DFT results

- ScF + O⁻ channel of DEA to gaseous ScOF: r²SCAN-D4//ωB97X-D3(BJ) (remark: not checked against measurements) thermodynamic threshold energy at 0 K 5.45 eV
- (0001) face of 4H-SiC, each outermost silicon atom capped by one OH, after exchanging 1.0 OH per square nanometer for chlorine, 0.98 nm² cell: r²SCAN+rVV10 (remark: from a provisional projection; on the hexagonally stacked one of this polytype's two terraces; the starting surface has a lower form) mean ICOHP per Cl–Si bond, added Cl with 1 Si neighbours -7.01 eV, mean ICOBI per Cl–Si bond, added Cl with 1 Si neighbors 0.82
- gaseous Mo(MeCp)(CO)2, name: dicarbonyl(methylcyclopentadienyl)molybdenum: ωB97M-V//ωB97X-D3(BJ) (remark: spin-contaminated) Mo 4d character of the vertically ionized orbital 71 %, C 2p character of the vertically ionized orbital 18 %, O 2p character of the vertically ionized orbital 7 %, root-mean-square (RMS) radius of the orbital from which the electron is removed in vertical ionization 1.7 Å
- amorphous SiOₓ with x = 1.5 (modelled as Si44O66), reaction Si-O + HF → Si-F + H-O of one molecule with one Si-O bond, lowest found in a search over such bonds: rev-vdW-DF2 on r²SCAN+rVV10 geometries (remark: the same calculation in r2SCAN+rVV10 missed its lab check on reaction energies; the glass is a bond-switching model) reaction energy relative to the gas-phase molecule and the pristine glass (negative = exothermic) -0.55 eV
- Mg at the Σ7 symmetric tilt grain boundary with [0001] tilt axis and (21-30) boundary plane in hcp Ru, one solute atom per 0.61 nm²: RPBE (remark: only its sign in r2SCAN was checked against measurements; the host has moments that may be an artifact) Rice-Wang strengthening energy per solute atom (positive = strengthening, negative = embrittling), solute left at its as-cleaved site -0.24 eV
- amorphous Si2N2O with 1.7 NH2, 3.4 OH and 3.4 NH per nm², tricarbonyl(trimethylenemethane)ruthenium adsorbed, 1.18 nm² cell: HSE06-D3(BJ)//r²SCAN+rVV10 (remark: not checked against measurements; one patch of a glass that a learned potential made; the slab has a lower form) molecular ΔE_ads (negative for binding) -0.79 eV
- bare monoclinic HfO2(-111), ordered monolayer of the phosphonic acid C12H11O3P (R-PO(OH)2 → RPO3H* + H*, R = biphenyl-4-yl, H* on a surface anion): optB88-vdW on rev-vdW-DF2 geometries (remark: this kind of calculation missed its lab check; at one density or more, a proton has passed between the heads, so the equation gives their average form) optimal packing density in terms of energy per molecule, comparing 2.29 and 4.58 2.29 molecules/nm²
- surface dissociation step CH3C(CH3)NH* + * → CH3C(CH3)N* + H* on N/Ti-terminated TiN(100): harmonic transition-state theory on rev-vdW-DF2 (remark: this method missed its lab check on barriers) base-10 logarithm of the forward reaction rate constant in s⁻¹ at 200 °C 3.2, base-10 logarithm of the forward reaction rate constant in s⁻¹ at 300 °C 5.0, base-10 logarithm of the forward reaction rate constant in s⁻¹ at 400 °C 6.3, log10(k_rev/s⁻¹) at 300 °C, per site at unit coverages 9.1, log10 of the reaction probability per incident gas molecule at 300 °C -3.3
- homogeneous gas-phase silylation step PtCl2(CO)2 + SiH2Cl2 → Pt(SiHCl2)Cl(CO)2 + HCl: r²SCAN-D4//ωB97X-D3(BJ) (remark: not checked against measurements) enthalpy of reaction at 298 K -19.1 kJ/mol
- a-SiO2 functionalized with OH at 4.1 groups/nm², O atom (in C3H8ClOSi; bonded to H and Si; donating an H bond to O) of the adsorbed product of the step O-Si(nPr)Cl2* + H2O → O-Si(nPr)Cl(OH)* + HCl (earlier: Si(nPr)Cl3 binds at O-H and loses Cl as HCl), coverage 0.69 per nm²: r²SCAN ΔSCF on r²SCAN+rVV10 geometries (remark: not checked against measurements; one small patch, and a learned potential made the glass; the surface is metastable, as it has a lower form; the product may have lower forms) oxygen 1s core-electron binding energy shift (ΔCEBE) from O bonded to 2 H in gaseous H2O -1.70 eV, initial-state part of BE(O 1s) − BE(1s of O bonded to 2 H in H2O gas) 0.44 eV, final-state contribution to the O 1s core-level shift relative to O bonded to 2 H in gas-phase H2O -2.14 eV
- Co(P2O7)(H2O)4²⁻ ion in water solution, octahedral, quartet, ligand bound by 2 phosphoryl O; ligand, in any protonation state: pyrophosphate: B3LYP-D4/C-PCM with no outer waters O-H bond distance (most positive H) 0.971 Å, zero-point vibrational energy (ZPVE) 338.2 kJ/mol, CN of Co 6
- amorphous Ta2O5 with 4.7 OH per 100 Å² of surface, reaction O-H* + Mo(PhEt)2 → O-Mo(PhEt)(PhEt·H)* (Mo(PhEt)2 = bis(ethylbenzene)molybdenum), 1.27 nm² cell, gas at 10 Pa: transition-state theory on HSE06-D3(BJ)//r²SCAN+rVV10 (remark: r2SCAN+rVV10 missed its lab check on sticking probabilities; a lower path may exist; crowded by its periodic images; one patch of a glass that a learned potential made; the path runs on past a lower product; the product can fall back, so it assumes a further step that takes 1 s; the slab has a lower form) log10 of the net rate per site in s⁻¹ at 150 °C, ignoring competing reactions -9.3, log10 of the net rate per site in s⁻¹ at 250 °C, ignoring competing reactions -7.9, log10 of the net rate per site in s⁻¹ at 350 °C, ignoring competing reactions -8.7, log10 of the net rate per site in s⁻¹ at 450 °C, ignoring competing reactions -9.6
- amorphous In-Ga-Zn oxide (In:Ga:Zn = 2:2:1), H atom (neighbours In at 1.76 Å (which has 4 O), In at 2.02 Å (6 O); nearest O at 2.27 and 2.48 Å) at interstitial H (charge -1; as H on metal; nearest metals In at 1.8 Å, In at 2.0 Å, Ga at 2.8 Å, In at 3.1 Å and Zn at 3.2 Å): DFT-r2SCAN (remark: such values missed their lab check, which had only other elements; a learned potential made the glass; usually not the lowest form at this charge) C_Q(²H) 0.081 MHz, quadrupolar asymmetry 0.06
- NO(ads) layer on TaN(10-11) (ε phase, N-term.), 1.12 nm² cell: optB88-vdW//rev-vdW-DF2 (remark: not checked against measurements) average E_ads at 0.9 adsorbates/nm², negative for exothermic adsorption -4.46 eV, average E_ads at 1.8 adsorbates/nm², negative for exothermic adsorption -4.48 eV, average E_ads at 2.7 adsorbates/nm², negative for exothermic adsorption -4.36 eV, average E_ads at 3.6 adsorbates/nm², negative for exothermic adsorption -4.24 eV, average E_ads at 4.5 adsorbates/nm², negative for exothermic adsorption -3.78 eV
- dipolar dissociation (DD) channel e⁻ + YBr3 → Br⁻ + [YBr2]⁺ + e⁻ (gas phase): B2GP-PLYP-D3(BJ)//ωB97X-D3(BJ) (remark: not checked against measurements) thermodynamic threshold energy at 0 K 7.93 eV
- wurtzite Ga0.75Sc0.25N doped with 2.08% Y on the cation sites, stress-free, one quasi-random Ga35Sc12YN48 cell, uniform polarization reversal through the layered hexagonal structure: DFT-r2SCAN (remark: the same calculation in r2SCAN+rVV10 missed its lab check; real films switch at far lower fields) intrinsic coercive field from max. dE/dP along the path, forward switching 25.9 MV/cm, backward-switching intrinsic E_c, from the steepest gradient of the energy–polarization path 25.7 MV/cm
- single N-for-O substitution in an amorphous oxide with cation composition In:Ga:Zn = 2:3:1, at an O site originally bonded to Ga at 1.86 Å, Zn at 2.05 Å, In at 2.10 Å, In at 2.30 Å, Fermi level at the conduction band minimum, against ½N2 and ½O2: DD-PBE0 (remark: a learned potential made the glass; not checked against measurements, and a related check on crystals missed; one site in one model) formation energy in charge state +1 5.76 eV, formation energy in charge state -1 3.33 eV
- gaseous Co(MeCp)2: ωB97M(2)//PBE0-D3(BJ) (remark: a ground state's spin is unsure) energy of the quartet relative to the doublet 146.2 kJ/mol
- amorphous In-Ga-Zn oxide (In:Ga:Zn = 3:1:1), Zn atom (neighbours O at 1.91, 1.97, 1.99 and 2.03 Å; nearest metal Ga at 2.89 Å), defect-free, quenched sample 1: r²SCAN ΔSCF (remark: not checked against measurements; a learned potential made the glass) Zn 2p core-level binding energy shift relative to the Zn average in the defect-free film -0.16 eV
- bare Cu(111) versus methylated amorphous SiO2 (a model of SiOCH), with 2.8 Si-CH3 and 1.4 OH per nm², initial uptake of HfCl4 after the inhibitor pyridine (100 Pa; a full layer wherever it stays), precursor at 10 Pa: transition-state theory on r²SCAN+rVV10 (no better than guessing on published processes) (remark: this method missed its lab check on sticking probabilities; first steps on ideal surfaces, not a film's selectivity; one patch of a glass that a learned potential made; the limits are for a further step that takes 1 s or no time; the slab may have a lower form; this approach missed its lab check on selectivity; uptake on Cu(111) is rough) log10 uptake-rate ratio, Cu(111) over SiOCH, at 150 °C (lower bound) -20.0, log10 uptake-rate ratio, Cu(111) over SiOCH, at 250 °C (lower bound) -18.5, log10 uptake-rate ratio, Cu(111) over SiOCH, at 350 °C (lower bound) -5.4, log10(uptake rate on Cu(111) / uptake rate on SiOCH) at 150 °C, upper limit -10.0, log10(uptake rate on Cu(111) / uptake rate on SiOCH) at 250 °C, upper limit -8.0, log10(uptake rate on Cu(111) / uptake rate on SiOCH) at 350 °C, upper limit 1.8
- one K atom on a free-standing 1H-MoSe2 sheet with an O impurity on one Se site of the upper surface: rev-vdW-DF2 on r²SCAN+rVV10 geometries (remark: not checked against measurements) top-to-bottom penetration barrier (E_b) from the as-landed adsorbed state 7.46 eV, E_b(bottom→top) through the sheet, referenced to the landing site 6.89 eV
- gaseous ZrF(OH)2, name: fluorodihydroxozirconium: r²SCAN-D4//ωB97X-D3(BJ) (remark: not checked against measurements) vertical ionisation energy (VIE) 7.04 eV, adiabatic ionisation energy 6.79 eV, vertical first electron affinity 0.24 eV, EA (adiabatic) 0.37 eV, vertical detachment energy (VDE) of the anion 0.62 eV
- gas-phase reaction [Au(triaz)]2 → 2 Au(triaz), triaz: 1,3-diisopropyltriazenido: a collision-limit estimate on PBE0-D3(BJ) (remark: not checked against measurements) log10(k∞,max/s⁻¹) at 200 °C -26.4, log10(k∞,max/s⁻¹) at 300 °C -18.0, log10(k∞,max/s⁻¹) at 400 °C -12.1
- gas-phase reaction Hf(NMe2)3(OAc) → Hf(NMe2)3 + OAc: a collision-limit estimate on ωB97M(2)//PBE0-D3(BJ) (remark: not checked against measurements; the functionals disagree widely) log10(k∞,max/s⁻¹) at 200 °C -43.5, log10(k∞,max/s⁻¹) at 300 °C -32.4, log10(k∞,max/s⁻¹) at 400 °C -24.7